1. trirutile O<sub>6</sub>Ta<sub>2</sub>Zn: PBE computed band gap 2.86 eV; vs lab value: O6Ta2Zn (Pbcn): band gap 4.36 eV
2. Ba<sub>2</sub>Cu<sub>3</sub>LuO<sub>6</sub> [P4/mmm], ε<sub>biax</sub> = +2% in the (110) plane, all other strains zero: r2SCAN DOS near E<sub>F</sub> (about ±0.4 eV) 0.425 states/eV per atom, ΔE vs. the undeformed cell 8.168 meV per atom, average of the two in-plane principal stresses (tension taken as positive) 4.128 GPa